formula, symmetry, system, theory, remark, result
reaction C2H5* + O* → CH3CH* + OH* on the W(110) surface, -, -, rev-vdW-DF2, -, C-H distance in the transition state (breaking bond) 1.58 Å; H-O distance in the transition state (forming bond) 1.22 Å; magnitude of the transition state's imaginary frequency (rigid slab) 1384 cm-1; net Bader charge on the adsorbate in the transition state -1.51 e; zero-point correction to the forward barrier -0.13 eV
reaction MoH((CH3)3CN)2Cl* → Mo((CH3)3CN)2Cl* + H* on Mo(110), -, -, harmonic transition-state theory on r2SCAN+rVV10//rev-vdW-DF2, the same calculation in rev-vdW-DF2 missed its lab check on barriers; a ligand is bound by another atom than usual, log10 of the forward rate constant in s⁻¹ (200 °C) 7.8; log10 of the forward rate constant in s⁻¹ (300 °C) 8.7; log10 of the forward rate constant in s⁻¹ (400 °C) 9.4
"TiN(111), with a full layer of O in the places of the next N, and H on one O in three", -, "butylphosphonic acid adsorbed, 0.93 nm² cell", r2SCAN+rVV10, -, shortest distance from the molecule's O to the surface's H 1.42 Å; shortest distance from the molecule's H to the surface's O 1.58 Å; elongation of the molecule's most stretched O-H bond on adsorption 5 %; net Bader charge of the adsorbed molecule -0.02 e
Ru(0001) with an adatom, -, "reaction Ru(HCOO)* → Ru(HCOO)(g) at the added Ru atom (originally bonded to 3 Ru), 1.57 nm² cell", RPBE//r2SCAN+rVV10, not checked against measurements; its electronic state is in doubt, desorption energy of the etch product 4.22 eV
"SiO2 (amorphous, densified)", -, "reaction Si-O + H2O → Si-OH + H-O of one molecule with one Si-O bond, one bond selected for low ETS, r = 1.65 Å, CN(attacked Si) = 4 O, CN(leaving O) = 2 Si, θ(Si–O–Si) = 123°", transition-state theory on r2SCAN+rVV10, not checked against measurements; the glass is a bond-switching model; no tunnelling or back reaction, "log10 of the prefactor in s⁻¹ (including the zero-point term, 25 °C) 15.0; log10 of the rate constant in s⁻¹ (once the molecule is beside the bond, 400 °C) 10.2; log10 of the rate per bond in s⁻¹ (in equilibrium with the gas at 1 bar, 400 °C) 4.8; log10 of the prefactor in s⁻¹ (including the zero-point term, 400 °C) 14.0; log10 of the rate constant in s⁻¹ (once the molecule is beside the bond, 900 °C) 11.6; log10 of the rate per bond in s⁻¹ (in equilibrium with the gas at 1 bar, 900 °C) 5.0"
SiO2/4H-SiC stack with (0001) and (000-1) interfaces (model 3), -, C atom (bonded to 4 Si at 1.88 to 2.02 Å; 2.0 Å from the defect's centre; 1.2 Å into the 4H-SiC from the interface at the Si face (0001) of 4H-SiC) at a Si dangling bond (backed by three C) (charge -1; 0.4 Å into the 4H-SiC from the interface at the Si face (0001) of 4H-SiC) in a stack, r2SCAN ΔSCF on HSE06 geometries, atoms' shifts narrowly missed their lab check; one small model of the interface, core-level C 1s binding-energy shift (relative to the same atom without the defect) -0.97 eV
amorphous In-Ga-Zn-O (In:Ga:Zn = 1:2:1), -, "O atom (bonded to 3 Ga at 1.85 to 1.90 Å) (the lower in coupling of 2 such), quenched sample no. 4, free of defects", DFT (r2SCAN), such values missed their lab check; a learned potential made the glass, quadrupole coupling C_Q of ¹⁷O 5.23 MHz; field-gradient asymmetry η 0.15
[Co(C7H6N2)(H2O)5]2+ cation in aqueous media, -, "octahedral, quartet, ligand bound by 1 ring N, protonated at ring N; ligand, in any protonation state: benzimidazole", B3LYP-D4/C-PCM with no outer waters, -, highest harmonic wavenumber 3831 cm-1
InGaZnO4 in the amorphous state, -, "Ga atom (bonded to 4 O; 2.81 Å from the defect) at interstitial H (charge -1; as a hydroxyl; nearest metals Zn at 2.6 Å, Ga at 2.7 Å, In at 2.7 Å, Zn at 2.8 Å and Ga at 2.8 Å)", DFT (r2SCAN), "such values missed their lab check; a learned potential made the glass; metals trap two of the electrons, and in HSE06 such forms are almost never as stable as charge +1", quadrupole coupling C_Q of ⁷¹Ga 17.2 MHz; field-gradient asymmetry η 0.71
amorphous In-Zn oxide (In:Zn = 1:5), -, "O atom (bonded to 1 In and 3 Zn at 1.94 to 2.13 Å), defect-free, quenched sample 2", r2SCAN with semicore states, such values missed their lab check; a learned potential made the glass, quadrupole coupling C_Q of ¹⁷O -1.23 MHz
antiparallel PtSe2/GaSe heterobilayer with AbbA BaC stacking (PtSe2 on top), -, "anion positions in capital letters, lowest plane first, strained to remove the lattice mismatch", optB86b-vdW, not checked against measurements, valence band maximum relative to the vacuum above -5.622 eV; conduction band minimum relative to the vacuum above -4.499 eV
inward diffusion of H at the Ni-terminated δ-Ni2Si(100) surface, -, "axes b < a < c, 1.9 H atoms/nm², from its most stable site up to 2.15 Å deep to that 2.15 to 4.3 Å deep, no tunneling", RPBE + harmonic transition-state theory on rescaled rev-vdW-DF2 geometries and vibrations, not checked against measurements, log10 of the rate constant in s⁻¹ (200 °C) 7.5; log10 of the rate constant in s⁻¹ (300 °C) 8.5; log10 of the rate constant in s⁻¹ (400 °C) 9.2
amorphous SiN:H containing 20 at.% hydrogen (modeled as Si44N62H26), -, "reaction Si-H + H2S → Si-SH + H2 of one molecule with one Si-H bond, cleavage of one 1.48 Å bond chosen for a low-lying product, between an attacked Si bonded to 1 H and 3 N and a leaving H bonded to 1 Si", rev-vdW-DF2 on r2SCAN+rVV10 geometries, the same calculation in r2SCAN+rVV10 missed its lab check on reaction energies; the glass is a bond-switching model, "reaction energy (from the free gas and the empty glass, with the by-product removed to the gas, negative if favourable) -0.95 eV"
gaseous GeCl3(NiPr2), -, name: trichloro(diisopropylamino)germane, ωB97X-D3(BJ), -, shortest Ge-Cl distance (center to ligand) 2.128 Å; longest Ge-Cl distance (center to ligand) 2.141 Å; Ge-N distance 1.789 Å; smallest Cl-Ge-Cl angle 105 degrees; largest Cl-Ge-Cl angle 107 degrees; smallest Cl-Ge-N angle 110 degrees
gas-phase protolysis Ru(C2H5)Cp(CO)2 + CH3OH → Ru(C2H5)(CH3O)(CO)2 + CpH, -, -, PBE0-D3(BJ)//ωB97X-D3(BJ), the same calculation in ωB97M-V missed its lab check on transition metals' reaction enthalpies, reaction enthalpy at 298 K 161.0 kJ/mol
Br2 on Si(111) whose top Si atoms each carry one H, -, "coverage 0.87 per nm², reacted: split into 2 × Br (on Si), 1 Br-Br bond opened", r2SCAN+rVV10, not checked against measurements; other products may be lower, reactive adsorption energy from the gas (negative if exothermic) -1.94 eV
As dangling bond (back-bonded to two Ga and one In) near the Al2O3/In0.5Ga0.5As(110) interface, -, "1.0 Å into the In0.5Ga0.5As from interface 2, the lower (110) face of In0.5Ga0.5As against Al2O3, Fermi level at the VBM of In0.5Ga0.5As, against H2 molecules", HISS, one site in one model; not checked against measurements, formation energy from the H-passivated site (charge 0) 0.28 eV; formation energy from the H-passivated site (charge -1) 0.29 eV
"SiC (polytype 3C, space group F-43m, dopant Sb, C-site dopant occupancy 6.25%, concentration 3.0×10²¹ cm⁻³)", -, "non-SOC calculation, ordered array of neutral impurities, host at its undoped r2SCAN lattice constants", DFT (r2SCAN), not checked against measurements, Fermi level above the conduction band edge (undoped host with as many electrons in jellium) 0.963 eV
the gas-phase dissociative ionization e⁻ + V(NMe2)4 → V(NMe2)3⁺ + NMe2 + 2 e⁻, -, -, ωB97M-V//ωB97X-D3(BJ), not checked against measurements, thermochemical threshold energy at 0 K 8.94 eV
a vacancy on an inner site of S in free-standing monolayer TiS3, -, -, r2SCAN+rVV10, such values missed their lab check, transition level above valence band (+2/+1) -0.47 eV; transition level below conduction band (+2/+1) 0.99 eV; transition level relative to the vacuum level (+2/+1) -6.06 eV
CuAl2, #140, "freestanding (110) thin film (t = 0.57 nm), 5 atomic layers, Al termination on both faces, as-cut d12 = 1.35 Å to the subsurface Al layer, ordered N overlayer on the top face, coverage 4.9 atoms nm⁻², T = 300 K, I ∥ [1-1-1]", PBEsol on rescaled r2SCAN geometries, not checked against measurements, ballistic conductance per width (Fermi level shifted by -0.2 eV) 3.07 G₀/nm; ballistic conductance per width (Fermi level shifted by -0.1 eV) 4.63 G₀/nm; ballistic conductance per width (Fermi level shifted by +0.1 eV) 5.46 G₀/nm; ballistic conductance per width (Fermi level shifted by +0.2 eV) 4.57 G₀/nm
"free-standing Hf0.5Zr0.5O2 slab (parent phase: polar orthorhombic Pca21, orientation: (011), cation layers: 6)", -, "c as the polar axis, Hf and Zr alternating plane by plane, 1 by 2 supercell of area 75 Å² with 1 O²⁻ shifted to its positive face from its negative face", r2SCAN+rVV10, not checked against measurements; the k-mesh can miss a band edge, "electron affinity (from the bulk band edge, polarization's positive face) 1.84 eV; electron affinity (from the bulk band edge, polarization's negative face) 1.56 eV"
gas-phase negative ion formation via e⁻ + GaClI2 → GaI2 + Cl⁻, -, -, B2GP-PLYP-D3(BJ)//ωB97X-D3(BJ), not checked against measurements, thermochemical threshold energy at 0 K 0.43 eV
the gas-phase dissociative electron attachment e⁻ + GaCl2(AsH3) → GaCl2⁻ + AsH3, -, -, CCSD(T)//ωB97X-D3(BJ), not checked against measurements, thermochemical threshold energy at 0 K -2.77 eV
porous organosilica glass (SiCOH) with Me/Si = 2/3 (simulation cell: Si27C18O45H54), -, "reaction Si-O + H2 → Si-H + H-O of one molecule with one Si-O bond, one site selected for a low-lying transition state and product, d(Si–O) = 1.64 Å, ∠Si–O–Si = 128°, attacked Si with 3 O and 1 C neighbors, leaving O with 2 Si", rev-vdW-DF2 on r2SCAN+rVV10 geometries, the same calculation in r2SCAN+rVV10 missed its lab check on reaction energies; the glass is a bond-switching model, "reaction energy (from the free gas and the empty glass, negative if favourable) 0.90 eV"
post-reaction complex for the gas-phase ligand metathesis RhF6 + SiH2Cl2 → RhClF5 + SiH2ClF, -, 2S + 1 = 4, ωB97M-V//ωB97X-D3(BJ), not checked against measurements, enthalpy at 298 K relative to the separated reactants -184.9 kJ/mol
amorphous In-Ga-Zn oxide (In:Ga:Zn = 1:1:2), -, "Zn atom (bonded to 4 O; 3.84 Å from the defect) at interstitial H (charge +1; as a hydroxyl; nearest metals Ga at 2.4 Å, Zn at 2.5 Å, Ga at 3.2 Å, In at 3.3 Å and In at 3.6 Å)", LAK on r2SCAN geometries, such values missed their lab check; a learned potential made the glass, quadrupole coupling C_Q of ⁶⁷Zn -22.8 MHz
Σ5 (210)[001] symmetric tilt grain boundary in bcc Fe, -, -, RPBE, the same calculation in r2SCAN missed its lab check, grain boundary energy 1.577 J/m²
amorphous In-Ga-Zn-O (In:Ga:Zn = 5:1:6), -, "O atom (neighbours Zn at 1.94 Å (which has 4 O), Zn at 1.96 Å (4 O), Zn at 1.96 Å (4 O), In at 2.28 Å (6 O); 3.84 Å from the defect) at an O vacancy holding one H (charge +1; as H on metal; the missing O was bonded to 2 In and 2 Zn; nearest metals Zn at 2.0 Å, In at 2.2 Å, Zn at 2.2 Å, In at 2.3 Å and Ga at 3.7 Å)", r2SCAN ΔSCF, "not checked against measurements; a learned potential made the glass; without the cell's charged background, about 0.2 eV higher per unit of positive charge", core-level O 1s binding-energy shift (relative to its element's mean in the defect-free film) -0.13 eV
diffusion of the Sc vacancy along the coincidence interface of Al3Sc(111) with Ta-terminated WC-type TaN(0001), -, "matched at 1:4 surface cells, rotated by 0°, TaN strained by -1.6% and -1.6%", DFT (r2SCAN), this method missed its lab check; an idealized interface, segregation energy from the same defect in bulk Al3Sc (negative if bound) 0.24 eV
perovskite modification of BaTiO3, -, "(001) epilayer with 0% biaxial strain, sp. gr. R3m, pseudocubic a ≤ b", DFT-PBEsol, not checked against measurements, mean polar displacement of Ti along a 0.101 Å; mean polar displacement of Ti along b 0.101 Å; mean polar displacement of Ti along c 0.103 Å
gaseous GaF3(py), -, name: trifluoro(pyridine)gallium, binary-encounter-Bethe (BEB) theory on Hartree-Fock orbitals with an ωB97M-V threshold, not checked against measurements, peak total electron-impact ionization cross section 15.4 Å²; electron energy at the peak of the ionization cross section 98 eV